Calculated properties

Ru at the bcc W Σ5 (210)[001] symmetric tilt GB, replacing W at the grain-boundary plane, solute density 1/0.90 nm⁻² | r2SCAN (remark: this method missed its lab check) | ΔE_seg (bulk W substitutional reference, negative = exothermic segregation) -1.31 eV